We ran r2SCAN on half-Heusler TaPtGa and found that its computed direct band gap is 1.27 eV.

We ran r2SCAN on Cs2Sn2Se3 [#198] and found that its mean atomic volume is 40 Å³ per atom.

We ran r2SCAN with spin-orbit coupling on NaHgAs [#62] and found that its E_inv (r2SCAN, negative for inverted bands) is -0.70 eV.

When Fe3InO6(010) surface [#7] is calculated with r2SCAN, the surface energy is 1.4 J/m^2.

We ran HSE06 on CaPtH6 [#216] and found that its computed direct band gap is 4.90 eV.

We ran r2SCAN on Zr3Nb2Ge3 [#193] and found that its mass density is 7.56 g/cm^3, its energy relative to competing phases is 19 meV per atom, its cohesive energy E_c is 6.00 eV atom⁻¹ and its density of states at the Fermi level is 0.56 per eV per atom.

We ran r2SCAN+rVV10 on RuO3 [P21/c] (remark: the magnetic order is undecided) and found that its magnetic moment per atom is 0.0 μB/atom.

We ran HSE06 on Cs7Li5As28 [#227] and found that its magnetic moment per atom is 0.0 μB/atom.

When GaTi2SiN5 [#15] is calculated with r2SCAN, the mass density is 4.64 g/cm^3, the energy relative to competing phases is 95 meV per atom and the cohesive energy E_c is 5.80 eV atom⁻¹.

When Sr2TiSiO6 [#19] is calculated with r2SCAN, the mean atomic volume is 14 Å³ per atom.

We ran r2SCAN on WGaSi [#2] (no spin) and found that its computed energy band gap is 0.0 eV.

When MoSe4 [#4] is calculated with r2SCAN+rVV10, the mean atomic volume is 25 Å³ per atom.